HSE06 gives Ag₂HgSnSe₄ in I4̄ a theoretical band gap Eg of 0.53 eV.